Calculated properties

Cd2Ga2Se5 (P21) by DFT-r2SCAN → net magnetic moment μ 0.00 μ_B/atom
B27 titanium monosilicide by DFT-r2SCAN → mass density 4.28 g/cm^3, formation energy with respect to competing phases -45 meV per atom, E_coh per atom 5.47 eV per atom, total density of states (TDOS) at E_F 0.24 per eV per atom [experiment: density = 4.24 g/cm³ (yeite, FeB type, single crystal, calculated from EBSD cell and empirical formula)]
Gd2Pt (Pnma) by DFT-r2SCAN → formation energy -0.92 eV per atom
RuNiLaSrO₆ (Pc), v_O⁰ center by DFT-r2SCAN → M_tot(with vacancy) − M_tot(pristine) 0.01 μB
Na2Ir2O7 (Imma) by DFT-r2SCAN → elongation of the Wulff polyhedron 1.03, ECS flatness 1.03, surface energy weighted by Wulff facet area fractions 0.769 J/m^2, energy of formation of a 5 nm nanocrystal -0.995 eV per atom
Ta₂Ba₂O₇ (Cmcm), Rb_Ba center by r2SCAN, against HSE06's band edges → donor level below the CBM 3.23 eV, acceptor ionization energy 1.17 eV, deepest defect level measured from the nearest band edge 1.17 eV
V₂LiO₅ (Pmn2₁) by r2SCAN+U → theoretical VBM–CBM gap 1.34 eV
AlHf₃ (P6₃/mmc) by DFT-r2SCAN → formation energy -0.24 eV per atom
AlAg₂Li (Fm3̄m) by r2SCAN+rVV10 → formation energy -0.20 eV per atom
VAl₂O₅ (Cmcm), start: r²SCAN+U by spin-polarised G₀W₀@r2SCAN+U → energy of the lowest unoccupied d state above the CBM (G0W0 from r2SCAN+U) 0.00 eV
Hf6CN2 (P-31m), dilute W solute by DFT-r2SCAN → solution energy of W 1.34 eV, solution energy of W referenced to its chemical potential at saturation 1.53 eV, ΔV_rel(W) -7.2 Å^3
inverse spinel dizinc stannate (Imma) by DD-RSH-CAM with spin-orbit coupling → theoretical difference between the lowest direct and fundamental band gaps (E_dir − E_g) in DD-RSH-CAM 0.00 eV
Sm₃OSF₅ (Pm) by GW (G₀W₀@r2SCAN) (remark: 4f levels left out) → theoretical VBM–CBM gap 5.94 eV
Al₄Ag₄Sr₃ (Immm) by DFT-r2SCAN → cell volume per atom 25.1 Å³ per atom
anatase titania by DFT-HSE06 → theoretical VBM–CBM gap 3.71 eV [experiment: band gap = 3.3 eV (anatase, approximate value)]
InSe₃ (P1) by DFT-r2SCAN → modulus of rigidity (G) 7 GPa, E 18 GPa
Sc2RuSi2 (C2/m) by DFT-PBEsol → formation energy -0.93 eV per atom
InNaRb₂Br₆ (Fm3̄m) by G0W0 with spin-orbit coupling → theoretical VBM–CBM gap 4.53 eV
CaMgAg (Pnma), (100) surface by r2SCAN+rVV10 → work function 2.88 eV
Cu₃SrSe₃ (R3̄) by DFT-r2SCAN → modulus of rigidity (G) 21 GPa, E 55 GPa
Ti₃Se (Cmcm) by DFT-r2SCAN → net magnetic moment μ 0.00 μ_B/atom
spinel cadmium aluminum oxide by DFT-r2SCAN → mass density 5.22 g/cm^3, formation energy with respect to competing phases 28 meV per atom, E_coh per atom 5.49 eV per atom
RbAlH2 (Cmcm) by a fit to the RPA's screening (on r2SCAN's bands) → screening wave vector 1.05 Å⁻¹
Cu₂YTe₃ (C2/m), element: Cu by r2SCAN+rVV10, harmonic → r2SCAN rms vibrational amplitude of Cu per Cartesian direction at 298 K 0.126 Å